Simulation summary

Task: estimate the PBEsol result for the (110) surface plane of LiZn (space group No. 221) (film 10.7 angstroms in thickness).
Answer: mean nearest-neighbor separation 2.613 angstrom, film thickness (nucleus to nucleus) 9.580 angstrom and shortest interatomic contact 2.525 angstrom

Q: What does PBEsol give for a (10-10)-oriented slab of SnCu (approximately 7 Å thick, with Ta on the outermost Sn sites)?
A: The mean nearest-neighbor separation is 2.489 angstrom, the separation of the outermost nuclei along the surface normal is 4.612 angstrom and the nearest-neighbor distance between a substituted site and the rest of the film is 2.527 angstrom.

Q: What does PBEsol give for the (001) surface plane of NaCl-type AgCl (film 10.9 angstroms in thickness)?
A: The mean nearest-neighbor separation is 2.693 angstrom, the film thickness (nucleus to nucleus) is 8.349 angstrom and the shortest interatomic contact is 2.667 angstrom.

Q: What does PBE give for the (110) surface of gamma-TiAl (space group P4/mmm) (6.0 Å film)?
A: The mean nearest-neighbor separation is 2.794 angstrom, the film thickness (nucleus to nucleus) is 3.946 angstrom and the shortest interatomic contact is 2.783 angstrom.

Task: estimate the PBEsol result for the (001) surface plane of MnAu2 (space group No. 139) (film 12.9 angstroms in thickness).
Answer: mean nearest-neighbor separation 2.736 angstrom, film thickness (nucleus to nucleus) 11.42 angstrom and shortest interatomic contact 2.726 angstrom

Task: estimate the PBEsol result for a sheet of Sn2Ge2Se5S3.
Answer: mean nearest-neighbor separation 2.509 angstrom, separation of the outermost nuclei along the surface normal 3.118 angstrom, unit-cell parameter a 7.265 angstrom, unit-cell parameter b 12.58 angstrom, mean interatomic distance between selenium and its 3 nearest neighbouring atoms 2.612 angstrom and mean interatomic distance between sulfur and its 3 nearest neighbouring atoms 2.525 angstrom

Task: estimate the PBE result for the (11-20) surface plane of AuGaPAs (space group No. 160) (film 5.8 angstroms in thickness).
Answer: mean nearest-neighbor separation 2.395 angstrom, film thickness (nucleus to nucleus) 4.484 angstrom and shortest interatomic contact 2.317 angstrom

Q: What does PBEsol give for the (100) surface plane of HfNbO4 (space group No. 119) (film 4.0 angstroms in thickness)?
A: The mean nearest-neighbor separation is 1.936 angstrom, the film thickness (nucleus to nucleus) is 2.357 angstrom and the shortest interatomic contact is 1.850 angstrom.